With GGA-PBEsol, we obtain for LiPbBi (P4/nmm) an E_f of -0.25 eV per atom.
With r2SCAN+D3(BJ)+SOC, we obtain for cubic intermetallic Ta₃Sn (Pm3̄n) an E_f of -0.11 eV per atom.
Calculations on AlPS2Se2 (C2) with GGA-PBEsol yield an E_f of -0.47 eV per atom.
With PET-OMAD-S+D3(BJ) (machine-learned potential), we obtain for tetragonal ordered Na₀.₅Li₀.₅AlSe₂ (I4̄) (remark: doubtful: it relaxed to a cell whose proportions differ from the given one's by over 8%) an E_f of -0.97 eV per atom.
With HSE, we obtain for hexagonal ordered SrZnGe₀.₅Sn₀.₅ (P6̄m2) (remark: doubtful: it includes the strain energy of another functional's geometry) an E_f of -0.55 eV per atom.
With SevenNet-l3i5 (machine-learned potential), we obtain for Ca2CuAuN (P4/mmm) an E_f of -0.62 eV per atom.
With DFT-LDA, we obtain for monoclinic rubidium gold oxide RbAuO₂ (C2/m) (remark: doubtful: it includes the strain energy of another functional's geometry) an E_f of -0.98 eV per atom.
With PET-MAD-S 1.6 (machine-learned potential), we obtain for RbZnBiF6 (P312) an E_f of -2.67 eV per atom.